Computed values

compound & space group & case & functional & remark & result \\
\hline
Hg$_6$STe$_5$ & P3m1 & $\mathrm{Te_{Hg}}$ (q = 0) (site 3 of 6), 36-atom supercell & GGA-PBEsol & - & calculated energy of the lowest unoccupied state relative to the highest occupied state 0.070 eV \\
Ge2STe & Pm & Bi substituting for Te, under -1% of biaxial strain in the (001) plane (on the ordered crystal's own axes), 1 in 8 & GGA-PBEsol & - & calculated energy of the lowest unoccupied state relative to the highest occupied state 0.000 eV \\
beta-trisilicon tetranitride & - & $\mathrm{C_{N}}$ (site 1 of 2), 1-in-16 replacement & PBE0 & - & calculated energy of the lowest unoccupied state relative to the highest occupied state 2.572 eV; total spin moment per cell 1 μ_B; maximum local spin moment 0.385 μ_B \\
Ge$_2$Sb$_4$Se$_3$Te$_5$ & Pm & - & LDA & - & calculated energy of the lowest unoccupied state relative to the highest occupied state 0.119 eV \\
HgZnTe2 & P-4m2 & In substituting for Zn, 25% In & GGA-PBEsol & - & calculated energy of the lowest unoccupied state relative to the highest occupied state 0.000 eV \\
BiSb3SeTe5 & Cm & neutral Te interstitial, 30-atom cell & HSEsol & doubtful & calculated energy of the lowest unoccupied state relative to the highest occupied state 0.391 eV \\
InTe & I4/mcm & - & GGA-PBE & - & calculated energy of the lowest unoccupied state relative to the highest occupied state 0.000 eV \\
W2S3Se & P3m1 & neutral W vacancy (next to 6 S), 24-atom cell & PBE+D3(BJ) & - & calculated energy of the lowest unoccupied state relative to the highest occupied state 0.000 eV \\
Ga$_2$AlAs$_3$ & P3m1 & $\mathrm{V_{As}}$ (q = 0) (next to 1 Al and 3 Ga), 24-atom supercell & PBE0 & doubtful: the step to a band edge, which was taken from another method's bands, may not hold here & calculated energy of the lowest unoccupied state relative to the highest occupied state 0.000 eV \\
Zn$_2$HgSeTe$_2$ & P3m1 & $\mathrm{Ga_{Zn}}$ (next to 3 Se and 1 Te), 1-in-8 replacement & GGA-PBEsol & doubtful: the moment doesn't fit the electron count, so bands are partly filled on this k-mesh & calculated energy of the lowest unoccupied state relative to the highest occupied state 0.000 eV \\
BiSb3S2Te4 & Cm & - & RPBE+D3 & - & calculated energy of the lowest unoccupied state relative to the highest occupied state 0.092 eV \\
Ga3PAsSb & P3m1 & neutral Cu interstitial, 24-atom cell & PBE+D3 & - & calculated energy of the lowest unoccupied state relative to the highest occupied state 0.000 eV \\
GaB2P3 & I-4m2 & Si substituting for P (next to 2 B), 1 in 15 & LDA & - & calculated energy of the lowest unoccupied state relative to the highest occupied state 0.000 eV \\
TiGe$_3$Si$_2$N$_8$ & Pm & $\mathrm{C_{N}}$ (site 2 of 8), 1-in-24 replacement & HSE06 & - & calculated energy of the lowest unoccupied state relative to the highest occupied state 1.974 eV; total spin moment per cell 1 μ_B; maximum local spin moment 0.376 μ_B \\
In$_2$Ga$_3$As$_3$Sb$_2$ & Cm & $\mathrm{V_{As}}$ (q = 0) (site 3 of 3), 30-atom supercell & GGA-PBEsol & doubtful: the moment doesn't fit the electron count, so bands are partly filled on this k-mesh & calculated energy of the lowest unoccupied state relative to the highest occupied state 0.000 eV \\
CuPt-ordered InGaAs$_2$ & R3m & $\mathrm{In_{i}}$ (q = 0), 28-atom supercell & GGA-PBEsol & - & calculated energy of the lowest unoccupied state relative to the highest occupied state 0.000 eV \\
W3MoS4Te4 & P3m1 & Bi substituting for Te (site 4 of 4), 25% Bi & rSCAN & - & calculated energy of the lowest unoccupied state relative to the highest occupied state 0.000 eV \\
YScInN$_3$ & P3m1 & $\mathrm{Sr_{Sc}}$, 1-in-4 replacement & PBE0 & - & calculated energy of the lowest unoccupied state relative to the highest occupied state 0.000 eV \\
MgZnSi$_2$O$_6$ & R3 & vanadium dopant on a Si site (site 1 of 2), 25% V doping & HSE03 & - & calculated energy of the lowest unoccupied state relative to the highest occupied state 2.690 eV; total spin moment per cell 1 μ_B; maximum local spin moment 0.791 μ_B \\
Ga$_3$Al$_2$As$_4$Sb & Cm & $\mathrm{P_{As}}$ (site 2 of 4), 1-in-12 replacement & GGA-PBEsol & - & calculated energy of the lowest unoccupied state relative to the highest occupied state 0.000 eV \\
In$_4$GaAlAs$_6$ & P3m1 & $\mathrm{Sn_{In}}$ (site 3 of 4), 1-in-12 replacement & GGA-PBE & - & calculated energy of the lowest unoccupied state relative to the highest occupied state 0.000 eV \\
Si$_6$Ge$_5$Sn & P3m1 & $\mathrm{F_{i}}$ (q = 0), 36-atom supercell & GGA-PBEsol & - & calculated energy of the lowest unoccupied state relative to the highest occupied state 0.000 eV \\
Pb$_2$Bi$_2$Te$_5$ & P$\bar{3}$m1 & - & r²SCAN & - & calculated energy of the lowest unoccupied state relative to the highest occupied state 0.000 eV \\
SiGe & P$\bar{3}$m1 & $\mathrm{V_{Ge}}$ (q = 0) (next to 1 Ge and 3 Si), -1.2% biaxial strain in the (0001) plane, 32-atom supercell & GGA-PBEsol & - & calculated energy of the lowest unoccupied state relative to the highest occupied state 0.000 eV \\
AgAuF$_4$ (silver tetrafluoroaurate) & I4/mcm & $\mathrm{Ag_{Au}}$ (q = 0), 24-atom supercell & HSE06@PBE & - & calculated energy of the lowest unoccupied state relative to the highest occupied state 1.579 eV \\
Sc$_5$InN$_6$ & P$\bar{3}$m1 & $\mathrm{Si_{N}}$ (site 3 of 3), 16.7% Si doping & LDA & - & calculated energy of the lowest unoccupied state relative to the highest occupied state 0.000 eV \\
In5AlAs6 & P3m1 & neutral As vacancy (site 3 of 6), 36-atom cell & GGA-PBE & - & calculated energy of the lowest unoccupied state relative to the highest occupied state 0.000 eV \\
Ge$_3$Si & P2/m & $\mathrm{As_{Ge}}$ (next to 3 Ge and 1 Si), 1-in-24 replacement & GFN1-xTB (tight binding) & - & calculated energy of the lowest unoccupied state relative to the highest occupied state 0.000 eV \\
Ge3Si3N8 & P-6 & neutral N-on-Si antisite, 28-atom cell & revPBE+D3(BJ) & - & calculated energy of the lowest unoccupied state relative to the highest occupied state 0.000 eV \\
GeSi$_{13}$ & R3m & $\mathrm{Sb_{Si}}$ (site 7 of 13), 7.69% Sb doping & LDA & - & calculated energy of the lowest unoccupied state relative to the highest occupied state 0.000 eV \\
Cd$_2$SeTe & P3m1 & $\mathrm{P_{Te}}$, 1-in-9 replacement & GGA-PBEsol & - & calculated energy of the lowest unoccupied state relative to the highest occupied state 0.000 eV \\
GeSi$_3$O$_8$ & C2/m & $\mathrm{N_{O}}$ (site 2 of 3), 4.17% N doping & HSE06@PBE & - & calculated energy of the lowest unoccupied state relative to the highest occupied state 3.141 eV; total spin moment per cell 1 μ_B; maximum local spin moment 0.293 μ_B \\